Computed values

Ru(MeCp)2 adsorbed on Ru(0001) precovered with 7.5 CO per nm² (supercell area of 1.59 nm²) was studied in r2SCAN+rVV10//rev-vdW-DF2 (remark: the same calculation in rev-vdW-DF2 missed its lab check on clean surfaces), where its adsorption energy, with more negative values meaning stronger binding equals -2.01 eV and its adsorption energy relative to that on the clean surface (positive = destabilized) equals -0.37 eV.

An O atom (bonded to 2 In and 1 Ga; 2.92 Å from the defect) at interstitial H (charge -1; as a hydroxyl; nearest metals Ga at 2.4 Å, Ga at 2.5 Å, In at 2.6 Å, In at 2.9 Å and Ga at 3.3 Å) in amorphous In-Ga-Zn-O (In:Ga:Zn = 3:2:1) was studied in LAK on r2SCAN geometries (remark: such values missed their lab check; a learned potential made the glass; metals trap two of the electrons, and in HSE06 such forms are almost never as stable as charge +1), where its C_Q(¹⁷O) equals 5.20 MHz.

Within r²SCAN, a Zn atom (bonded to 4 O at 1.91 to 2.06 Å) (the lower in coupling of 2 such) in amorphous In-Zn-O with In:Zn = 2:1 (defect-free, melt-quenched sample 5) (remark: such values missed their lab check; a learned potential made the glass) is found to have a ⁶⁷Zn quadrupolar coupling constant C_Q of -22.3 MHz and an electric field gradient asymmetry parameter of 0.08.

Within r²SCAN, interstitial hydrogen near the Si2N2O/Si(001) heterointerface (0.1 Å into a-Si2N2O from interface 2, 1 N neighbours at q = +1, 1 Si neighbours at q = -1, EF = E_VBM(Si), vs. H2 molecules) (remark: one site in one model; not checked against measurements) is found to have a ΔEf, charge state 0 of 1.11 eV.

Within harmonic transition-state theory on rev-vdW-DF2, the reaction Rh(hfac)(CO)2* → Rh(hfac)(CO)* + CO* on Rh(111) precovered with 0.6 hfac per nm² (1.57 nm² cell, hfac: hexafluoroacetylacetonate) (remark: this method missed its lab check on clean surfaces' barriers; may be too fast, as any rise to the separated fragments isn't counted) is found to have a log10 of the rate constant of the forward reaction in s⁻¹ at 200 °C of 9.0, a log10 of the rate constant of the forward reaction in s⁻¹ at 300 °C of 9.8, a log10 of the rate constant of the forward reaction in s⁻¹ at 400 °C of 10.4 and a log10 of the reactive sticking probability at 300 °C, assuming no blocking by the layer of 0.0.

Within HSE06 on r2SCAN geometries, an O atom (bonded to 2 Ga and 1 Zn at 1.89 to 1.93 Å) in amorphous In-Ga-Zn-O (In:Ga:Zn = 1:1:2) (defect-free, melt-quenched sample 8) (remark: such values missed their lab check; a learned potential made the glass) is found to have a C_Q(¹⁷O) of 3.54 MHz.

Within ωB97X-D3(BJ), an intermediate of the gas-phase ligand exchange Ru(CH3)Cp(CO)2 + AlCl3 → Ru(CH3)Cl(CO)2 + AlCpCl2 (on the singlet surface, new bonds made with the old ones still present) is found to have a r_Al–C (bond formed during the reaction) of 1.99 angstrom and a bond order (Mayer) of the Al–C bond formed on going from reactants to products of 1.06.

Within DD-PBE0 on HSE06 geometries, the Hf-Sr pair (Hf_{La}–Sr_{La}) in hexagonal lanthanum(III) oxide (charge +1, spin 1/2, about C1 symmetry, nucleus: La with 7 O at 2.34 to 2.80 Å, 2.8 Å from the atom with the most spin) (remark: a lower, rearranged state exists; the isotropic part lacks core polarization) is found to have an A_iso(¹³⁹La) of -20.0 MHz and a lanthanum-139 axial hyperfine parameter b (with A∥ = a + 2b) of -1.21 MHz.

Within HSE06 ΔSCF on r2SCAN+rVV10 geometries, a Br atom (bonded to Al of the surface; accepting an H bond from O) of reacted HBr (split into Br (on Al) and H (on O)) on hydroxylated α-Al2O3(0001), with 5.1 terminal OH and 5.1 bridging OH per nm² (coverage 0.73 per nm²) (remark: its lab check passed, but had no case like this; other products may be lower) is found to have a Br 3d5/2 core-level binding energy (CLBE, from the surface's pre-adsorption vacuum level, aligned to one measured peak) of 74.67 eV.

Within rev-vdW-DF2, reaction of adsorbed Ni(tmeda)Cl2 with adsorbed Al(CH3)2 to give adsorbed Ni(tmeda)Cl and adsorbed Al(CH3)2Cl on Al-terminated Ni2Al3(10-11) (tmeda: tetramethylethylenediamine) (remark: this method missed its lab check; a lower path, on which other bonds change too, may exist; a much lower path may exist) is found to have a barrier height from the separately adsorbed reactants of 1.36 eV.

An O atom (bonded to 2 Ga and 1 Zn; 3.15 Å from the defect) at an O vacancy (charge 0; the missing O was bonded to 1 Ga and 2 Zn; nearest metals Zn at 1.3 Å, Ga at 1.6 Å, Zn at 1.7 Å, Zn at 3.4 Å and Ga at 3.5 Å) in amorphous Ga-Zn oxide (Ga:Zn = 1:2) was studied in r²SCAN (remark: such values missed their lab check; a learned potential made the glass), where its C_Q(¹⁷O) equals 4.67 MHz and its electric field gradient asymmetry parameter equals 0.52.

The band of the rock of CH3 bonded to Si (the 3rd highest in wavenumber of 3 such; one mode per cell) at the reacting site after the step O-H* + SiMe3(NMe2) → O-SiMe3* + HNMe2 on α-quartz SiO2(0001) with 9.7 geminal silanols per nm² (1.4 nm² cell) was studied in rev-vdW-DF2 (remark: not checked against measurements; the product may have lower forms), where its surface-normal component of the infrared intensity per cell equals 0.1 km/mol.